Computed values

optB86b-vdW predicts that HfZrNbS6 (#149) (remark: doubtful: it includes the strain energy of another functional's geometry) has an energy of formation of -1.5 eV per atom.

PET-OMat-S (machine-learned potential) gives CePdSb (#194) an energy of formation of -1.0 eV per atom.

DFT (PBEsol) gives Sr2Ba3CdPb2Te8 (#12) an energy of formation of -1.2 eV per atom.

hybrid DFT (HSE06) gives Ca3Ir2Ge4 (#12) (remark: doubtful: it includes the strain energy of another functional's geometry) an energy of formation of -0.7 eV per atom.

hybrid DFT (HSE06) predicts that Ta8Ni (#139) (remark: doubtful: it includes the strain energy of another functional's geometry) has an energy of formation of 0.0 eV per atom.

DFT (r2SCAN) gives Sc2In2Al3N7 (#166) an energy of formation of -1.1 eV per atom.

r2SCAN+D3(BJ) predicts that Ti3MoC4 (#12) has an energy of formation of -0.9 eV per atom.

PET-MAD-S 1.6 (machine-learned potential) predicts that MoRu6 (C2/m) has an energy of formation of 0.1 eV per atom.

DFT (PBEsol) predicts that Y6CoBr10 (P-1) has an energy of formation of -1.7 eV per atom.

BEEF-vdW predicts that HfNbN2 (#57) (remark: doubtful: it includes the strain energy of another functional's geometry) has an energy of formation of -1.3 eV per atom.

optB88-vdW predicts that Ti6Ga2As (#189) (remark: doubtful: it includes the strain energy of another functional's geometry) has an energy of formation of -0.5 eV per atom.

hybrid DFT (HSE06) gives Sc3CoAg2 (#65) an energy of formation of -0.2 eV per atom.

HSE06+D3(BJ) gives Hf2ZrTaSe8 (Pm) (remark: doubtful: it includes the strain energy of another functional's geometry) an energy of formation of -1.3 eV per atom.

PET-OMat-S (machine-learned potential) gives FeP4 (iron tetraphosphide) (#20) an energy of formation of -0.4 eV per atom.

mBEEF predicts that KLiNb2O6 (#146) (remark: doubtful) has an energy of formation of -2.8 eV per atom.

mBEEF gives Be2Zn2CdSSe4 (Imm2) (remark: doubtful: it includes the strain energy of another functional's geometry) an energy of formation of -0.8 eV per atom.

hybrid DFT (HSE06) predicts that Au4Ag3 (#71) (remark: doubtful: it includes the strain energy of another functional's geometry) has an energy of formation of -0.1 eV per atom.

DFT (r2SCAN) gives K2PdNiH6 (#164) an energy of formation of -0.3 eV per atom.

optB88-vdW predicts that Cu2HfS3 (#11) (remark: doubtful: it includes the strain energy of another functional's geometry) has an energy of formation of -1.1 eV per atom.

optB88-vdW predicts that HfB (Cmcm) (remark: doubtful: it includes the strain energy of another functional's geometry) has an energy of formation of -0.7 eV per atom. Experiment gives HfB (phase not stated) a formation enthalpy of -47 kcal/mol, or -1.02 eV/atom (298 K).

AM05 gives Fe5Pt2PdNi2 (#99) (remark: doubtful: it includes the strain energy of another functional's geometry) an energy of formation of -0.1 eV per atom.

DFT (PBEsol) predicts that Sc5Sb2As2S (#44) has an energy of formation of -1.3 eV per atom.

BLYP gives MgO (P63mc) an energy of formation of -2.9 eV per atom. As measured, MgO (Fm-3m) has a formation enthalpy of -601.6 kJ/mol.

hybrid DFT (HSE06) predicts that Al4ZrSiO10 (#38) has an energy of formation of -3.1 eV per atom.

optB88-vdW gives a 2D slab of SbAt3 (#148) (1 monolayer) an energy of formation of -0.4 eV per atom.

DFT (r2SCAN) predicts that Co4Ni3 (Immm) has an energy of formation of 0.0 eV per atom.

SOGGA predicts that SrPb2Te3 (#164) has an energy of formation of -0.8 eV per atom.

PET-OMat-S (machine-learned potential) predicts that HfTa4C5 (I4/m) has an energy of formation of -0.7 eV per atom.

DFT (r2SCAN) predicts that RuPd3Si4 (#6) has an energy of formation of -0.6 eV per atom.

DFT (r2SCAN) predicts that La2GaAl2Si3 (Pm) has an energy of formation of -0.5 eV per atom.

DFT (LDA) gives a 2D slab of Sc2Sb2Se3Te3 (#8) (1 monolayer) (remark: doubtful: it includes the strain energy of another functional's geometry) an energy of formation of -0.7 eV per atom.

r2SCAN+rVV10 predicts that V4MoMn5 (#123) (remark: doubtful: it includes the strain energy of another functional's geometry) has an energy of formation of -0.1 eV per atom.